Task: estimate the HSE06 ΔSCF on r2SCAN geometries result for a Zn atom (neighbours O at 1.90, 1.98 and 2.15 Å; H at 1.62 Å; nearest metal Ga at 2.63 Å; 1.62 Å from the defect) at an O vacancy holding one H (charge -1; as H on metal; the missing O was bonded to 2 In, 1 Ga and 1 Zn; nearest metals In at 2.1 Å, Zn at 2.1 Å, Ga at 2.1 Å, In at 2.2 Å and Zn at 3.3 Å) in amorphous In-Ga-Zn oxide (In:Ga:Zn = 2:1:3) (remark: not checked against measurements; a learned potential made the glass; metals trap two of the electrons, and in HSE06 such forms are almost never as stable as charge +1; includes a lasting rearrangement of the glass; without the cell's charged background, about 0.2 eV higher per unit of positive charge).
Answer: Zn 2p binding energy relative to the average for zinc in the defect-free film 0.62 eV

Q: What does r2SCAN+rVV10 give for wurtzite GaN with In on 33.3% of the cation sites ((0001) film at +2% biaxial strain, one quasi-random Ga32In16N48 cell, single domain)?
A: The clamped-ion contribution to the piezoelectric constant e33 is -0.77 C/m², the internal-strain contribution to the piezoelectric constant e33 is 2.03 C/m² and the clamped-ion C33 is 375 GPa.

Q: What does LDA give for polar orthorhombic (Pca21) HfO2 with Y on 6.25% of the cation sites and F on 3.12% of the anion sites (stress-free, one quasi-random Hf30Y2O62F2 cell, uniform polarization reversal with the polar and spacer layers swapping roles) (remark: not checked against measurements)?
A: The reaction energy of polarization switching, E_final − E_initial, without dopant rearrangement is 37.6 meV per formula unit and the spontaneous polarisation along c, taken as half the switched charge is 53.8 μC/cm².

Q: What does r2SCAN+rVV10 give for one In atom on free-standing graphene with a six-atom hole (one ring) whose 6 rim atoms each carry one H (remark: not checked against measurements)?
A: The penetration barrier through the sheet from the landing site is 2.34 eV.